Calculated properties

Crystal, Theory, Remark, Dissociation energy at 0 K [eV]
unimolecular decomposition LaH2(OH)⁻ → H + LaH(OH)⁻ in vacuum, ωB97M-V//ωB97X-D3(BJ), not checked against measurements, 2.84